DFT results

Q: What does RPBE at r²SCAN's lattice give for a B-on-Al substitution complexed with a S-on-N substitution in wurtzite AlN [P6₃mc] (charge +1, Cs symmetry, atom: the defect's B, with 3 N and 1 S as neighbours)?
A: The Einstein frequency along the stiffest axis (all other atoms fixed) is 693 cm^-1.

Q: What does HSE06 at r²SCAN's lattice give for a F-on-C substitution complexed with a Sc-on-Si substitution in 4H-SiC (4H polytype, charge 0, C1 but nearly Cs symmetry, atom: the defect's F, with 1 Si and 1 Sc as neighbours)?
A: The Einstein frequency along the stiffest axis (all other atoms fixed) is 700 cm^-1.